Relaxed structures from a DFT study of Al on Ti's site next to Mg on Ti's site in SrTiO3 (I4/mcm)

They can include metastable forms, forms that only their symmetry keeps from distorting, and reference structures, such as a clean host or a free molecule. Many lattices were held, and may come from another functional. Learned potentials proposed many of the starting structures, and made any amorphous part.

A supercell with the defect (1 Al, 1 Mg, 78 O, 26 Sr and 24 Ti atoms, charge -1), relaxed in r2SCAN:
130
Lattice="11.0356 -5.5178 0 8.2767 8.2767 3.913 -2.7588 2.759 11.7386" pbc="T T T"
Sr 11.041 -2.74 1.936
Sr 2.754 0.028 1.912
O 5.607 -0.024 1.944
Sr 8.272 0.007 1.942
Sr 5.517 2.755 1.945
O 8.151 -2.679 1.979
O 11.139 0.006 1.969
O 2.664 2.832 1.973
O 9.678 -4.081 3.776
O 4.014 -1.274 3.806
O 9.698 1.444 3.838
O 4.181 1.472 3.819
O 9.673 6.948 3.76
Ti 8.291 -2.761 3.897
O 9.598 -1.31 3.887
Ti 5.453 -0.059 3.898
Ti 11.043 0.011 3.905
O 1.41 1.364 3.949
O 6.933 1.358 3.91
O 15.184 1.455 3.94
Ti 8.245 2.727 3.9
Ti 2.761 2.761 3.897
Ti 13.779 2.792 3.902
O 4.069 4.223 3.901
O 9.597 4.202 3.869
Ti 5.51 5.516 3.912
Ti 11.018 5.501 3.917
O 6.828 -1.404 4.019
O 12.357 -1.399 4.022
O 12.439 1.355 4.031
O 6.84 4.115 4.018
O 12.338 4.134 4.047
O 15.117 4.191 3.95
O 6.914 6.884 3.957
O 5.43 0.088 5.842
Sr 8.246 5.493 5.831
O 8.388 -2.784 5.887
Sr 11.04 -2.761 5.864
Sr 2.783 0.047 5.865
Sr 8.256 0.011 5.86
Sr 13.796 -0.014 5.856
O 10.926 0.054 5.894
O 2.843 2.738 5.878
Sr 5.532 2.725 5.864
O 8.333 2.718 5.858
Sr 11.008 2.752 5.866
Sr 16.562 2.766 5.867
Sr 13.79 5.546 5.861
O 5.445 5.573 5.894
O 10.899 5.618 5.86
O 8.396 8.184 5.896
O 13.707 2.904 6.001
O 6.945 -1.316 7.724
O 1.408 4.206 7.741
O 6.889 4.177 7.748
Al 10.889 5.643 7.654
Ti 8.321 -2.776 7.841
Ti 5.511 -0.035 7.807
Ti 11.045 -0.008 7.811
O 1.352 1.438 7.797
O 6.865 1.433 7.791
O 12.359 1.457 7.849
Ti 2.771 2.753 7.825
Ti 8.321 2.78 7.812
O 9.617 4.194 7.781
Ti 5.547 5.478 7.815
O 6.851 6.952 7.822
Ti 8.293 8.256 7.841
O 9.69 -1.383 7.896
O 4.113 1.394 7.937
O 9.633 1.386 7.922
O 15.121 1.38 7.892
Ti 13.857 2.698 7.876
O 15.181 4.136 7.915
O 4.142 4.154 7.867
O 12.288 4.35 8.012
O 9.632 6.87 8.08
O 11.626 4.989 9.246
O 8.147 -2.653 9.806
O 5.582 -0.07 9.796
Sr 2.777 -0.01 9.774
Sr 8.263 0.019 9.758
O 11.105 -0.035 9.805
Sr 0.014 2.74 9.77
Sr 5.532 2.743 9.771
Sr 11.012 2.673 9.815
O 2.661 2.832 9.784
O 8.167 2.792 9.771
O 13.718 2.806 9.814
Sr 2.756 5.503 9.808
O 5.58 5.501 9.781
Sr 8.229 5.5 9.786
Sr 5.534 8.278 9.817
O 8.119 8.423 9.777
Sr 13.932 5.538 9.851
O 9.673 6.95 11.466
O 4.148 1.415 11.638
O 9.615 4.149 11.605
O 9.612 -1.341 11.749
Ti 5.538 0.015 11.739
Ti 11.027 -0.001 11.73
O 9.662 1.398 11.667
Ti 2.754 2.748 11.732
Ti 8.313 2.826 11.714
O 4.1 4.18 11.706
O 15.17 4.175 11.739
Ti 5.486 5.538 11.735
O 4.174 6.925 11.684
O 12.469 6.909 11.669
Ti 8.339 8.221 11.717
O 12.44 1.347 11.789
O 1.396 1.369 11.757
O 6.899 1.35 11.788
Ti 13.74 2.812 11.751
O 1.337 4.119 11.842
O 6.859 4.115 11.825
Mg 11.045 5.523 11.845
O 6.924 6.885 11.757
O 6.85 -1.403 11.894
O 12.43 4.089 11.89
O 6.87 9.665 11.889
O 13.868 2.733 13.739
Sr 11.034 2.783 13.685
Sr 8.262 5.524 13.686
Sr 13.779 5.525 13.69
O 5.443 5.569 13.694
O 8.409 8.199 13.675
Sr 5.518 8.267 13.675
O 10.899 5.601 13.806
Ti 5.518 11.03 15.641
